Computed values

Formula & Space group & System & Functional & Remark & Maximum zone-center phonon frequency (no LO-TO splitting) [1/cm] \\
\hline
CdIn$_{4}$P$_{4}$Se & #160 & - & PET-OMAD-S (machine-learned potential) & without LO-TO splitting & 323 \\
MoCr$_{2}$Al & #225 & - & AM05 & without LO-TO splitting & 360 \\
Cd$_{4}$MgS$_{4}$Se & #160 & under biaxial strain of +0.8% in the (11$\bar{2}$0) plane & r2SCAN & without LO-TO splitting & 363 \\
Ag$_{2}$AuCu & #123 & - & PBEsol & without LO-TO splitting & 202 \\
In2GaAl3Sb6 & P31m & - & r2SCAN & without LO-TO splitting & 310 \\
Al$_{6}$Si$_{5}$ & #167 & under biaxial strain of -0.8% in the (0001) plane & MACE-MPA-0 (machine-learned potential) & without LO-TO splitting & 377 \\
Ga$_{2}$Al$_{5}$As$_{2}$Sb$_{5}$ & #160 & - & MACE-MPA-0 (machine-learned potential) & without LO-TO splitting & 323 \\
ordered Zn$_{0.5}$Hg$_{0.5}$S & #31 & under biaxial strain of +1.5% in the (001) plane & PBEsol & without LO-TO splitting & 314 \\